First-principles data

Task: estimate the SevenNet-l3i5 (machine-learned potential) result for LiCo3C [Pm-3m] (remark: without LO-TO splitting).
Answer: highest-frequency Γ mode without LO–TO splitting 641 cm⁻¹